[HSE06 on r²SCAN+rVV10 geometries] anatase TiO2 co-doped with 2 La on Ti and 2 F on O sites per 8 formula units, energetically preferred among sampled configurations, mechanically free (remark: the same calculation in r2SCAN+rVV10 missed its lab check; the rutile cell is partly reconstructed; the anatase cell is partly reconstructed; these methods wrongly put other TiO2 phases below rutile): relative energy (rutile = 0) = -170.3 meV per formula unit